GaAl4As5 (space group R3m), (11-20) surface, 4.1 Å film
functional: PBE+D3(BJ)
ionization potential: 5.6 eV

cotunnite-type PbF2, (010) surface plane, 9.6 Å slab
functional: PBE0@PBE
ionization potential: 7.5 eV

In4Te2SeS, two-dimensional crystal
functional: PBEsol
remark: doubtful
ionization potential: 5.2 eV

CuPt-ordered InGaSb2 (space group R3m), (11-20) surface plane, 8.9 Å slab
functional: LDA
ionization potential: 4.7 eV

InGaNAs (space group P3m1), (11-20) surface, 5.6 Å film
functional: PBE
ionization potential: 4.8 eV

alpha-quartz SiO2 (space group P3_121), (0001) surface plane, 7.4 Å slab
functional: HSE03
ionization potential: 9.5 eV
measured: SiO2 (amorphous): ionisation energy 9.4 eV

zinc-blende InP (space group F-43m), (110) surface, 10.4 Å film
functional: PW91
ionization potential: 5.2 eV
measured: ionisation energy 5.68 eV (single crystal, (110) face, photoelectric threshold)

AlBN2 (space group P3m1), (11-20) surface plane, 5.7 Å slab
functional: PW91
ionization potential: 5.1 eV